First-principles data

MACE-MPA-0 (machine-learned potential) run on Pb₂ZnO₂BrCl in Cm (remark: doubtful: it includes the strain energy of another functional's geometry) finished: mixing energy relative to Pb₂ZnO₂Br₂ and Pb₂ZnO₂Cl₂ in the C2/m structure = 2.682 meV/atom